Compound & System & Method & Remark & Result \\
\hline
amorphous SiO$_2$ with a surface OH density of 4.1 nm⁻² & C atom (in C8H20HfO4; bonded to 3 H and C; C-C 1.52 Å; one of 3 alike) of reacted Hf(OEt)4 (split into C6H15HfO3 (on O) and C2H5O (on Si)), at a coverage of 0.34/nm² & HSE06 ΔSCF on r2SCAN+rVV10 geometries & its lab check passed, but had no case like this; one small patch, and a learned potential made the glass; the surface is metastable, as it has a lower form; other products may be lower & C 1s XPS peak position on a binding-energy scale zeroed at the adsorbate-free surface's vacuum level and calibrated with one measured line 289.69 eV \\
amorphous InGaZnO$_4$ cooled from the melt at 270 K/ps & nearest metal to an H on metal at interstitial H (charge -1) & HSE06 ΔSCF on r2SCAN geometries & not checked against measurements; a learned potential made the glass; without the cell's charged background, about 0.2 eV higher per unit of positive charge; some sites aren't minima in HSE06; some sites include a lasting rearrangement of the glass; most sites probably have a lower form & mean Zn 2p core-level binding-energy shift over 14 Zn sites (relative to the Zn mean in the defect-free film) 0.01 eV; minimum Zn 2p core-level shift (CLS) across 14 Zn sites, referenced to the mean Zn binding energy in the defect-free film -0.75 eV; highest Zn 2p core-level shift among 14 Zn sites, relative to the mean Zn 2p binding energy of the defect-free film 0.65 eV; ΔE$_B$(Zn 2p) averaged over the 9 sites with a first coordination shell of 3 O and 1 H, measured from the mean Zn value in the film without defects -0.07 eV; ΔE$_B$(Zn 2p) averaged over the 4 sites with a first coordination shell of 4 O and 1 H, measured from the mean Zn value in the film without defects 0.10 eV \\